AgCoPtO4 (space group Imma); r2SCAN+U; conduction-band effective mass along a: 1.1 mₑ; electron effective mass along b: 1.1 mₑ; effective electron mass in the c direction: 1.4 mₑ
monoclinic Na4SrSi2Te6 (space group C2); r2SCAN+rVV10; electron effective mass along b: 0.40 mₑ; electron effective mass at 8° from the a axis: 0.48 mₑ; electron effective mass along a direction 8° from the reciprocal axis c*: 0.91 mₑ
triclinic Cu10MgO2(PO4)6 (space group P-1); r2SCAN; electron effective mass at 11° from the b axis: 31 mₑ
KLaPdO3 (space group C2/m); r2SCAN; electron effective mass along b: 0.18 mₑ; conduction-band effective mass along a: 2.8 mₑ
orthorhombic Gd3O4Cl (space group Cmcm); r2SCAN; conduction-band effective mass along a: 0.56 mₑ; effective electron mass in the c direction: 0.79 mₑ; electron effective mass along b: 0.94 mₑ
monoclinic GaSbO4 (space group P21/c); r2SCAN; conduction-band effective mass along the [101] axis: 0.23 mₑ; conduction-band effective mass along the [10−1] axis: 0.29 mₑ; electron effective mass along b: 0.29 mₑ
Ca6NiN5 (space group P63/mcm); r2SCAN; electron effective mass in the ab plane: 3.1 mₑ; effective electron mass in the c direction: 10 mₑ
FeBrO2 (space group P2/c); r2SCAN+U; electron effective mass along an axis tilted 7 degrees from [101]: 1.0 mₑ; electron effective mass along b: 4.5 mₑ; electron effective mass along an axis tilted 2 degrees from [10−1]: 7.4 mₑ
LiAlB2O5 (space group C2/c); r2SCAN; electron effective mass at 3° from the a axis: 0.56 mₑ; electron effective mass along b: 0.57 mₑ; electron effective mass along a direction 3° from the reciprocal axis c*: 0.66 mₑ
orthorhombic RbTi3NbO9 (space group Pmn21); r2SCAN; conduction-band effective mass along a: 0.94 mₑ; electron effective mass along b: 2.6 mₑ; effective electron mass in the c direction: 22 mₑ
monoclinic RbLiBeH4 (space group P21/m); r2SCAN; effective mass mn* for electrons 5° away from the c axis: 0.77 mₑ; electron effective mass along b: 1.0 mₑ; effective electron mass at 5° to the a* axis: 3.0 mₑ
orthorhombic Cs2CeAsS3Cl2 (space group Pnma); r2SCAN+rVV10; electron effective mass along b: 9.9 mₑ
triclinic CaHAt2 (space group P-1); r2SCAN+rVV10; electron effective mass at 5° from the b axis: 0.60 mₑ; electron effective mass at 5° from the a axis: 0.74 mₑ; electron effective mass along a direction 2° from the reciprocal axis c*: 8.0 mₑ
monoclinic BiNi2BP2O10 (space group P21/m); r2SCAN+U; electron effective mass along a direction 25° from the reciprocal axis c*: 16 mₑ; electron effective mass at 25° from the a axis: 35 mₑ
C30H22Cl2N2O4Pt (space group P-1); r2SCAN+rVV10; electron effective mass along an axis tilted 14 degrees from [1−10]: 3.6 mₑ; electron effective mass along an axis tilted 16 degrees from [01−1]: 4.5 mₑ; electron effective mass along an axis tilted 16 degrees from [111]: 20 mₑ
rhombohedral BiFeO3 (space group R-3c); r2SCAN+U; electron effective mass in the ab plane: 1.1 mₑ; effective electron mass in the c direction: 0.40 mₑ
triclinic Bi3O2(PO4)2 (space group P-1); r2SCAN; electron effective mass along an axis tilted 10 degrees from [101]: 4.1 mₑ; effective mass of electrons (22° from the normal to the a–c plane): 5.8 mₑ; electron effective mass along an axis tilted 11 degrees from [1−1−1]: 26 mₑ
tetragonal Ac2CoFeO6 (space group P4/mmm); r2SCAN+U; electron effective mass in the ab plane: 24 mₑ; effective electron mass in the c direction: 0.47 mₑ
monoclinic RbAg3Se2 (space group C2/m); r2SCAN; electron effective mass along b: 0.17 mₑ; effective electron mass in the c direction: 0.17 mₑ; electron effective mass perpendicular to the bc plane: 0.20 mₑ
Y3Ga5SnO14 (space group P321); r2SCAN; electron effective mass in the ab plane: 0.40 mₑ; effective electron mass in the c direction: 0.39 mₑ
C12H18N2O2 (space group P21/c); r2SCAN+rVV10; effective electron mass at 3° to the a* axis: 8.1 mₑ; electron effective mass along b: 19 mₑ; effective mass mn* for electrons 3° away from the c axis: 20 mₑ
trigonal Ba3Lu2IrO9 (space group P-3m1); r2SCAN; electron effective mass in the ab plane: 1.6 mₑ
triclinic C6H16N2O10Te2V2 (space group P-1); r2SCAN+rVV10; conduction-band effective mass along a: 1.9 mₑ; electron effective mass at 3° from the b axis: 3.2 mₑ
monoclinic RbLiErCl5 (space group C2/c); r2SCAN+rVV10; effective mass mn* for electrons 5° away from the c axis: 0.65 mₑ; effective electron mass at 5° to the a* axis: 4.5 mₑ; electron effective mass along b: 15 mₑ
monoclinic Rb2B2Se7 (space group C2/c); r2SCAN+rVV10; effective electron mass at 15° to the a* axis: 0.29 mₑ; effective mass mn* for electrons 15° away from the c axis: 2.6 mₑ; electron effective mass along b: 10 mₑ
monoclinic GdNi2O4 (space group C2/c); r2SCAN+U; effective electron mass at 12° to the a* axis: 5.7 mₑ; electron effective mass along b: 16 mₑ; effective mass mn* for electrons 12° away from the c axis: 26 mₑ
V2Se3 (space group P1); r2SCAN; electron effective mass along an axis tilted 21 degrees from [01−1]: 1.8 mₑ; effective electron mass at 20° to the a* axis: 4.5 mₑ; electron effective mass along an axis tilted 13 degrees from [011]: 6.4 mₑ
CaInF3 (space group R3m); r2SCAN; electron effective mass in the ab plane: 0.52 mₑ; effective electron mass in the c direction: 0.48 mₑ
monoclinic FeV3O8 (space group C2); r2SCAN+U; effective electron mass in the c direction: 1.4 mₑ; electron effective mass along b: 2.9 mₑ; conduction-band effective mass along a: 3.1 mₑ
orthorhombic HfGeTe3 (space group Pnma); r2SCAN+rVV10; electron effective mass along b: 0.14 mₑ; conduction-band effective mass along a: 2.3 mₑ; effective electron mass in the c direction: 5.0 mₑ
Pu2P3N7 (space group P21212); r2SCAN; electron effective mass along b: 6.6 mₑ; effective electron mass in the c direction: 11 mₑ; conduction-band effective mass along a: 42 mₑ
trigonal FrNaHgF6 (space group P312); r2SCAN; electron effective mass in the ab plane: 18 mₑ